O vacancy near the interface between amorphous Al2O3 and monolayer WSe2, Al2O3 on top, at a depth of 1.7 Å in amorphous Al2O3 from interface 1 by r2SCAN+rVV10 (remark: one site in one model; one charge is only metastable; a lower structure may be missing; the same calculation in HSE06 missed its lab check) -> Et − EV (+2/0, ML WSe2) -0.05 eV